compound & space group & method & magnetic moment per atom [μB/atom] \\
\hline
K$_3$BiCo$_2$W$_2$O$_{12}$ & P4$_2$/nnm & r2SCAN+U & 0.00 \\
tetrasulfur dinitride & P4$_2$nm & r2SCAN+D4 & 0.00 \\
LuRh(BO$_3$)$_2$ & R-3 & r2SCAN+rVV10 & 0.00 \\
MnSbF$_5$ & P-1 & r2SCAN+rVV10 & 0.00 \\